Formula  Case  Theory  Remark  Result
As-for-Ga substitution near the interface of Al2O3 with As-terminated GaAs(001)  2.5 Å into the GaAs from interface 2, the lower As-terminated (001) face of GaAs against Al2O3, at a site bonded to 4 As  HISS  one site in one model; the same calculation in HSE06 missed its lab check  (+2/0) charge transition level above the VBM of GaAs 0.32 eV
an O vacancy near the interface of HfO2 on GaAs(110)  2.0 Å into the amorphous HfO2 from interface 1, the upper (110) face of GaAs against HfO2, at a site bonded to 3 Hf  HISS  one site in one model; one charge is only metastable; the glass itself may hold the carrier; the same calculation in HSE06 missed its lab check  (0/-1) charge transition level above the VBM of GaAs 1.73 eV
As-vacancy defect near the interface of pseudomorphically strained In0.5Ga0.5P on GaAs(001)  7.7 Å into the GaAs from interface 1, at a site bonded to 4 Ga  DFT-HSE06  one site in one model; the defect moves or rebonds away from this site; not converged with the cell's size; this method missed its lab check  (-1/-3) charge transition level above the VBM of GaAs 0.95 eV; conduction band minimum of GaAs minus the (-1/-3) charge transition level 0.30 eV; (-1/-3) charge transition level above the VBM of In0.5Ga0.5P 1.30 eV; conduction band minimum of In0.5Ga0.5P minus the (-1/-3) charge transition level 0.45 eV
As-vacancy defect near the interface of pseudomorphically strained Al0.25Ga0.75As on GaAs(001)  2.1 Å into the Al0.25Ga0.75As from interface 1, at a site bonded to 1 Al + 3 Ga  DFT-HSE06  one site in one model; one charge is only metastable; this method missed its lab check  (+3/+1) charge transition level above the VBM of GaAs -0.13 eV; conduction band minimum of GaAs minus the (+3/+1) charge transition level 1.38 eV; (+3/+1) charge transition level above the VBM of Al0.25Ga0.75As 0.00 eV; conduction band minimum of Al0.25Ga0.75As minus the (+3/+1) charge transition level 1.57 eV; (+2/+1) charge transition level above the VBM of GaAs -0.30 eV; conduction band minimum of GaAs minus the (+2/+1) charge transition level 1.55 eV